DFT results

## orthorhombic FePtPdNi in Pmmm, orthorhombic, +2.4% biaxial strain in the (010) plane
PBE results
density of states within about 0.2 eV of the Fermi level: 0.887 states/eV per atom
spin polarisation near the Fermi level: -55.32 %
largest spin moment on one atom: 3.199 μB
energy relative to the unstrained cell: 10.54 meV/atom
mean in-plane stress, positive in tension: 4.942 GPa